[r2SCAN+rVV10//rev-vdW-DF2] atomic Ni adsorbed on Al/Ni-terminated NiAl(110) precovered with 6.4 O per nm², slab area 0.94 × 10⁻¹⁴ cm² per cell (remark: the same calculation in rev-vdW-DF2 missed its lab check on clean surfaces; the search may have missed a lower arrangement of the layer): formation energy (against Ni(s)) = 1.28 eV, change in adsorption energy from the clean surface (positive if weaker) = 0.08 eV
[rev-vdW-DF2] cyclo[CCH(O)CHCHCHCH](ads) → CHCHCHCHCCHO(ads) on Ir(211) (remark: not checked against measurements): reaction energy (each species adsorbed separately) = -0.98 eV
[optB88-vdW//rev-vdW-DF2] boron-assisted abstraction MoF₅* + B* → MoF₄* + BF* on Mo(110) precovered with 23.2 B per nm², slab area 1.12 × 10⁻¹⁴ cm² per cell (remark: the same calculation in rev-vdW-DF2 missed its lab check on clean surfaces' barriers; the barrier may be too high, as the path starts above the reactants' lowest state; only an estimate, as no saddle converged): energy of the transition state less that on the clean surface, both relative to the gas = 1.36 eV
[r2SCAN+rVV10] atomic N adsorbed on bare NiSi(010), in the setting Pnma, whose b is the shortest axis, surface coverage 0.89 /nm² (remark: the thin slab distorts; the surface is metastable, as it has a lower form): shortest bond from adsorbate N to surface Ni = 1.98 Å, shortest bond from adsorbate N to surface Si = 1.73 Å
[HSE06] diamond cubic Si in Fd-3m, Al on Si's site next to interstitial Fe, charge 0, spin 3/2, about Cs symmetry, nucleus: Si with 4 Si at 2.35 to 2.39 Å and 1 Fe at 2.80 Å, 2.8 Å from the atom with the most spin (remark: the isotropic part lacks core polarization): isotropic ²⁹Si hyperfine coupling a = -5.51 MHz, axial ²⁹Si hyperfine coupling b (A∥ = a + 2b) = 0.64 MHz
[CCSD(T)//PBE0-D3(BJ)] gas-phase reaction PFCl2 → PCl2 + F: bond dissociation enthalpy at 298 K = 481.9 kJ/mol
[r2SCAN] amorphous InGaZnO4 (cooled at 3 K/ps), O atom (bonded to 1 In and 3 Zn; 2.88 Å from the defect) at an O vacancy holding one H (charge +1; as H on metal; the missing O was bonded to 1 Ga and 3 Zn; nearest metals Ga at 1.8 Å, Zn at 1.9 Å, Zn at 2.9 Å, Zn at 3.1 Å and Ga at 3.3 Å) (remark: not checked against measurements; a learned potential made the glass; includes a lasting rearrangement of the glass; without the cell's charged background, about 0.2 eV higher per unit of positive charge; with the core hole its sign may differ): initial-state O 1s binding-energy shift (relative to its element's mean in the defect-free film) = 0.31 eV, initial-state O 1s binding-energy shift (relative to the same atom without the defect) = 0.27 eV
[r2SCAN] amorphous In-Ga-O with In:Ga = 1:5, O atom (neighbours Ga at 1.88 Å (which has 4 O), Ga at 1.98 Å (5 O), Ga at 2.10 Å (5 O), Ga at 2.23 Å (6 O); H at 2.25 Å; 2.25 Å from the defect) at interstitial H (charge 0; as H on metal; nearest metals Ga at 2.1 Å, Ga at 2.2 Å, Ga at 2.9 Å, Ga at 2.9 Å and In at 3.1 Å) (remark: a learned potential made the glass; the structure isn't a minimum in HSE06; this form is never the stable one in HSE06): net s spin on the atom (in its PAW sphere) = 0.004 electrons, net p spin on the atom (in its PAW sphere) = 0.069 electrons
[RPBE//r2SCAN+rVV10] (0001) face of beta-Si₃N₄ carrying 6.0 NH₂ and 6.0 NH groups per square nanometer, etch step (*N)2(*NH)SiF + NH3(g) → (*N)2SiF(NH2)···*NH2 (NH3 adding across the Si-N back bond (to *NH)), simulation box with 1.50 nm² in-plane area (remark: not checked against measurements): adsorption energy before reaction (negative if bound) = -0.08 eV, reaction energy (from the separated reactants to the product) = 2.01 eV
[r2SCAN with a full core hole] amorphous 4:2:3 indium-gallium-zinc oxide, O atom (neighbours Zn at 1.93 Å (which has 4 O), Zn at 2.06 Å (4 O), Zn at 2.07 Å (4 O), In at 2.18 Å (5 O); 2.58 Å from the defect) at an O vacancy (charge +2; the missing O was bonded to 2 In and 2 Zn; nearest metals In at 2.2 Å, Zn at 2.3 Å, Zn at 2.4 Å, In at 2.5 Å and In at 3.4 Å) (remark: such values missed their lab check; a learned potential made the glass): shift of the onset of the O K-edge absorption (relative to the same atom without the defect) = 0.19 eV, shift of the centroid of the O K-edge absorption (relative to the same atom without the defect) = 0.01 eV
[CCSD(T)//ωB97X-D3(BJ)] addition MoO₂Br₂(g) + BCl₃(g) → MoO(BCl₂O)Br₂Cl(g) (remark: not checked against measurements; its basis overbinds saddles with such heavy atoms, so the barrier is probably too low): activation enthalpy at 298 K (from separated reactants, singlet path) = 11.9 kJ/mol
[B2GP-PLYP-D3(BJ)//ωB97X-D3(BJ)] gaseous In(OMe), name: methoxoindium (remark: not checked against measurements; more diffuse functions might bind the anion more): adiabatic electron affinity = 0.09 eV, anion vertical detachment energy = 0.15 eV
[HSE06 (relaxed in HSE06)] fluorine substituting for oxygen in amorphous In₂O₃, O site, d(In–O) = 2.04, 2.05, 2.10 Å in the defect-free cell (remark: a learned potential made the glass; not checked against measurements; one site in one model; may include the glass's own relaxation; the ion has left its site, so it's more like an interstitial near a neutral vacancy): transition level below conduction band (+1/-1) = -0.54 eV
[HSE06 + Boltzmann transport with a constant mean free path] PdTl₂ in I4/mcm, r²SCAN geometry (remark: the same calculation in r2SCAN missed its lab check; the mean Hall coefficient's sign depends on the scattering that is assumed): ordinary weak-field Hall coefficient at 295 K (negative if electron-like) (field along a) = -1.22 ×10⁻¹⁰ m³/C, ordinary weak-field Hall coefficient at 295 K (negative if electron-like) (field along c) = -1.53 ×10⁻¹⁰ m³/C, ordinary weak-field Hall coefficient at 295 K (negative if electron-like) (averaged over directions) = -1.32 ×10⁻¹⁰ m³/C
[ωB97X-D3(BJ)] gaseous Cu(NEt2)⁻, doublet, anion of: (diethylamido)copper: zero-point energy = 3.706 eV
[PBEsol ΔSCF on r2SCAN geometries] Ti₃AlC(001)/amorphous HfO₂/Ti₃AlC(001), O atom (bonded to 4 Hf at 2.09 to 2.55 Å and 1 Ti at 2.42 Å; 2.4 Å into the amorphous HfO2 from the electrode's outer plane) in a stack (remark: atoms' shifts narrowly missed their lab check; one small model of the interface; the stack's own moments are left out; the shift's zero is unsure by a few tenths of an eV): core-level O 1s binding-energy shift (relative to the mean line 3 to 5.5 Å from the metal in the amorphous HfO2) = 0.77 eV, initial-state part of the O 1s shift (relative to the mean line 3 to 5.5 Å from the metal in the amorphous HfO2) = 1.09 eV, final-state (screening) part of the O 1s shift (relative to the mean line 3 to 5.5 Å from the metal in the amorphous HfO2) = -0.32 eV
[DD-RSH-CAM] 4H-SiC in P63mc, Gd on C's site, on the 2a site with 4 Si neighbours at a mean 1.89 Å (remark: a further charge may be stable; a charge may not be stable; this method missed its lab check): highest stable charge = 5 e
[scalar-relativistic r2SCAN] N + Pd system (two neutral atoms in free space), lowest-energy spin-unrestricted solution found: net number of unpaired spins (0.5 Å apart) = 3, net number of unpaired spins (0.6 Å apart) = 1, net number of unpaired spins (0.7 Å apart) = 1, net number of unpaired spins (0.8 Å apart) = 1, net number of unpaired spins (0.9 Å apart) = 1, net number of unpaired spins (1 Å apart) = 1
[detailed balance with unit sticking on r2SCAN+rVV10//rev-vdW-DF2] SiI₃CH₃ on the Si-terminated (10-12) surface of TaSi₂ (remark: the same calculation in rev-vdW-DF2 missed its lab check on binding energies): log10 of the desorption rate constant in s⁻¹ (200 °C) = 10.9, log10 of the desorption rate constant in s⁻¹ (300 °C) = 11.9, log10 of the desorption rate constant in s⁻¹ (400 °C) = 12.6
[r2SCAN] quartz (SiO₂) in P3₂21, Bi on the Si site (Bi_{Si}), lowest-energy configuration for each charge state (remark: a doubtful state; not checked against measurements): lowest principal value of the elastic dipole (positive if it expands the crystal) (charge -1, Fermi level at the valence band top) = 4.3 eV, middle principal value of the elastic dipole (positive if it expands the crystal) (charge -1, Fermi level at the valence band top) = 5.5 eV, highest principal value of the elastic dipole (positive if it expands the crystal) (charge -1, Fermi level at the valence band top) = 12.7 eV
[HSE06 on r2SCAN geometries] amorphous In-Zn oxide (In:Zn = 1:3), O atom (bonded to 1 In and 3 Zn; 3.40 Å from the defect) at an O vacancy holding one H (charge -1; as H on metal; the missing O was bonded to 1 In and 3 Zn; nearest metals Zn at 1.5 Å, Zn at 1.7 Å, Zn at 1.8 Å, Zn at 2.6 Å and Zn at 2.9 Å) (remark: such values missed their lab check; a learned potential made the glass; metals trap two of the electrons, and in HSE06 such forms are almost never as stable as charge +1): quadrupole coupling C_Q of ¹⁷O = -2.68 MHz
[transition-state theory on ωB97M(2)//PBE0-D3(BJ)] the gas-phase reaction ZnCl(NHEt) → ZnCl(NH2) + C2H4 (remark: not checked against measurements): log10 of the high-pressure rate constant in s⁻¹ (200 °C) = -17.7, log10 of the high-pressure rate constant in s⁻¹ (300 °C) = -12.3, log10 of the high-pressure rate constant in s⁻¹ (400 °C) = -8.5
[HSE06 on r2SCAN geometries] amorphous 5:1:3 indium-gallium-zinc oxide, O atom (bonded to 2 In and 2 Zn; 2.39 Å from the defect) at interstitial H (charge -1; as H on metal; nearest metals In at 1.8 Å, In at 2.1 Å, Zn at 2.3 Å, In at 3.2 Å and In at 3.3 Å) (remark: such values missed their lab check; a learned potential made the glass; usually not the lowest form at this charge; includes a lasting rearrangement of the glass): quadrupole coupling C_Q of ¹⁷O = 2.02 MHz
[r2SCAN-D4//ωB97X-D3(BJ)] gas-phase dissociative electron attachment e⁻ + Rh(acac)(CO) → Rh(CO) + acac⁻, acac: acetylacetonato (remark: not checked against measurements): thermochemical threshold energy at 0 K = 0.98 eV
[r2SCAN+rVV10] ZnTe, interstitial C (Cᵢ): distance from the C atom to its nearest neighbour, Zn (charge -1) = 1.91 Å, distance from the C atom to its nearest neighbour, Zn (charge -2) = 1.95 Å
[HSE06 ΔSCF on r2SCAN+rVV10 geometries] AlN(0001), with three F for every four top Al atoms, surface Al atom (bonded to F and 3 N; 1.7 Å below the adsorbate-free surface's top heavy atom) beside reacted AlMe2Cl (split into C2H6Al (on Al and F) and Cl (on Al)), coverage 1.00 per nm² (remark: its lab check passed, but had no case like this; the slab has an unscreened polarization field; the slab's own field lowers the top's lines by roughly 0.55 eV against the substrate's; its calibration, in a metal, may not carry over; other products may be lower): core-level Al 2p3/2 binding energy (from the vacuum level of the adsorbate-free surface, calibrated to one measured line) = 79.74 eV
[RPBE ΔSCF on r2SCAN+rVV10 geometries] Ru(0001), with a quarter layer of O in hcp hollows (2×2), C atom (in CO; bonded to O, and to Ru of the surface) of reacted COS (split into CO (on Ru) and S (on Ru)), coverage 0.99 per nm² (remark: its lab check passed, but had no case like this; other products may be lower): core-level C 1s binding energy (from the Fermi level, calibrated to one measured line) = 285.44 eV
[rev-vdW-DF2//r2SCAN+rVV10] W (110), bare, reaction Hf(NMe2)4 → C8H23HfN4* + H* (by C-H scission; Hf(NMe2)4 = tetrakis(dimethylamido)hafnium) at a full inhibitor layer of butylphosphonic acid (bound by BuPO3H2 → PC4H10O3* + ½ H2; 5.4 per nm²), 1.48 nm² of surface per supercell (remark: not checked against measurements; a structure isn't fully relaxed; from a constrained structure, not a true saddle): transition-state energy (relative to the separated reactants) = 8.30 eV, activation barrier (from the adsorbed state) = 8.94 eV, shift of the transition-state energy by the inhibitor (inhibited less uninhibited surface, each at its best site) = 11.34 eV
[r2SCAN-D4//ωB97X-D3(BJ)] the gas-phase dissociative ionization e⁻ + GeMeCl2 → GeCl2⁺ + CH3 + 2 e⁻ (remark: not checked against measurements): thermochemical threshold energy at 0 K = 11.23 eV
[r2SCAN with semicore states] amorphous 2:2:1 indium-gallium-zinc oxide, In atom (bonded to 5 O at 2.06 to 2.23 Å), defect-free quenched configuration #3 (remark: such values missed their lab check, which had only other elements; a learned potential made the glass): quadrupole coupling C_Q of ¹¹⁵In = -177 MHz
[harmonic transition-state theory on r2SCAN+rVV10//rev-vdW-DF2] H transfer to the surface, AlH₂(N(CH₃)₂)* → AlH(N(CH₃)₂)* + H*, on Al/Rh-terminated RhAl(110) (remark: the same calculation in rev-vdW-DF2 missed its lab check on barriers): log10 of the forward rate constant in s⁻¹ (200 °C) = 12.9, log10 of the forward rate constant in s⁻¹ (300 °C) = 12.9, log10 of the forward rate constant in s⁻¹ (400 °C) = 13.0, log10 of the backward rate constant in s⁻¹ (300 °C, per site at unit coverages) = 12.0, log10 of the reaction probability per collision from the gas (300 °C) = 0.0
[PBEsol] half-Heusler MgCuSn, r²SCAN geometry: ballistic conductance per area (across the (001) plane) = 0.705 ×10¹⁵ S/m², ballistic conductance per area (across the (110) plane) = 0.686 ×10¹⁵ S/m², ballistic conductance per area (across the (111) plane) = 0.712 ×10¹⁵ S/m²